Computed values

InGaZnO₄ (amorphous, low density, 5.24 g/cm³), In atom (with a share of the trapped electrons; neighbours O at 2.11, 2.15 and 2.18 Å; nearest metal Zn at 2.60 Å; 2.73 Å from the defect) at interstitial H (charge -1; as a hydroxyl; nearest metals Ga at 2.5 Å, Zn at 2.5 Å, In at 2.7 Å, Zn at 3.0 Å and In at 3.1 Å); r2SCAN (remark: not checked against measurements; a learned potential made the glass; it may ionize in a larger cell; metals trap two of the electrons, and in HSE06 such forms are almost never as stable as charge +1; includes a lasting rearrangement of the glass; without the cell's charged background, about 0.2 eV higher per unit of positive charge; with the core hole its sign may differ); initial-state In 1s binding-energy shift (relative to its element's mean in the defect-free film): -0.07 eV; initial-state In 1s binding-energy shift (relative to the same atom without the defect): 0.04 eV